Computed values

| Compound | Symmetry | System | Method | Remark | Result |
|---|---|---|---|---|---|
| Li2SiTeO6 | R3 | - | DFT-HSE06 | - | calculated largest spacing between adjacent energy levels near the Fermi level 5.740 eV; calculated HOMO-LUMO gap 5.740 eV |
| TiRuP(10-10) | P-62m | 10.7 Å film | r2SCAN+SOC | doubtful: it includes the strain energy of another functional's geometry | surface energy σ 2.5 J/m^2 |
| Ti3Co2Ni | C2/c | - | MACE-MPA-0 (machine-learned potential) | - | heat of formation -0.4 eV per atom |
| TaMoN(101) | P4/nmm | 8.6 Å film | PET-MAD-S 1.6 (machine-learned potential) | - | surface energy σ 3.4 J/m^2 |
| 4H-Ag | - | Bi_Ag defect (site 1 of 2), 1 in 48 | DFT-HSE06 | - | DOS within ~0.4 eV of E_F 0.233 states/eV per atom |
| Hg7BiO8 | P1 | middle pair | r2SCAN+D3(BJ) | - | closest separation of the Bi atom pair 4.364 Å |
| Nb3W2Mo3 | P-1 | - | PET-OMAD-S (machine-learned potential) | - | incompressibility 225 GPa |
| phenacite-type Ge3N4 | - | Mn_Ge defect, 1 in 18 | DFT (LDA) | doubtful: it includes the strain energy of another functional's geometry | ΔE_sub 1.6 eV |
| ordered ZrSe1.5Te0.5 | C2/m | sheet, 1 layer | HSE06+D3 | - | calculated E_gap 0.6 eV |
| Co4Ni | I4/m | - | DFT-PBEsol | - | atomic volume 10 Å^3/atom |
| SrCaGe | F-43m | - | DFT-r2SCAN | - | calculated E_gap 0.7 eV |
| MgMnHfSe4 | Imma | - | PBEsol+DMFT | - | largest long-lived d-shell local moment in the paramagnetic state 4.789 μ_B; maximum short-time (τ = 0) d-shell moment 4.811 μ_B |
| tetragonal CsAuBr3 perovskite(100) | I4/mmm | 7.6 Å film | WC | - | conduction band minimum below the vacuum level 5.1 eV |
| Sc2Pt2In(100) | P4/mbm | 11.3 Å film | DFT-HSE06 | - | workfunction 3.4 eV |
| CdZn5S3Se3 | Cm | Al_Zn defect (site 3 of 5), 1 in 15 | vdW-DF-cx | doubtful: it includes the strain energy of another functional's geometry | ΔE_sub 0.8 eV |
| ordered AlP0.375As0.5Sb0.125 | Pm | Al_Sb^{0} defect, 64-atom cell | DFT-HSE06 | - | calculated largest spacing between adjacent energy levels near the Fermi level 1.257 eV; calculated HOMO-LUMO gap 1.257 eV |